DFT results

MgS2 (space group Pa-3), (100) face by r2SCAN → γ_surf 0.48 J m-2
In2SiTe (space group I-42d), (101) face by r2SCAN+rVV10 → γ_surf 0.71 J m-2
Pt3B (space group P6_322), (10-11) face by RPBE → γ_surf 1.24 J m-2
Zr3Ta8C7 (space group P-3m1), (10-16) face by PBEsol → γ_surf 2.44 J m-2
InAlN2 (space group Pna2_1), (110) face by r2SCAN → γ_surf 1.89 J m-2
In7AlAs8 (space group F-43m), (331) surface by r2SCAN+rVV10 (remark: may be polar) → γ_surf 0.88 J m-2
tetragonal SrSnO3, (001) face by r2SCAN → γ_surf 1.30 J m-2
Cs2Li2SiO4 (space group P-1), (010) face by r2SCAN → γ_surf 0.35 J m-2